Computed values

Crystal & Case & Functional & Remark & log10 of the site-normalised net rate (s⁻¹) at 150 °C, parallel reactions not considered & log10 of the site-normalised net rate (s⁻¹) at 250 °C, parallel reactions not considered & log10 of the site-normalised net rate (s⁻¹) at 350 °C, parallel reactions not considered \\
\hline
bare Ru(0001) & reaction [C8H17O3P]H* + Hf(NMe2)4 → [C8H17O3P]Hf(NMe2)3* + HNMe2 (Hf(NMe2)4 = tetrakis(dimethylamido)hafnium) at a full inhibitor layer of octylphosphonic acid (bound by OctPO3H2 → PC8H18O3* + ½ H2; 5.7 per nm²), less one molecule per cell,, 1.57 nm² cell, gas at 10 Pa & transition-state theory on optB88-vdW//r2SCAN+rVV10 & not checked against measurements; a lower path may exist; from a constrained structure, not a true saddle; the final products' energy is unknown; the reference layer relaxed to a lower form; with estimated vibrations & -64.4 & -53.4 & -45.8 \\
amorphous HfO2 with 6.7 OH/nm² & reaction O-[C3H9Si]* + InCp → O-In* + [C3H9Si]C5H5 (InCp = (cyclopentadienyl)indium) at a full inhibitor layer of (dimethylamino)trimethylsilane (bound by SiMe3(NMe2) + H* → SiC3H9* + C2H7N; 2.5 per nm²), 1.19 nm² cell, gas at 10 Pa & transition-state theory on rev-vdW-DF2//r2SCAN+rVV10 & not checked against measurements; a higher saddle may lie on the way; from a constrained structure, not a true saddle; one patch of a glass that a learned potential made; with estimated vibrations & -26.2 & -21.1 & -17.6 \\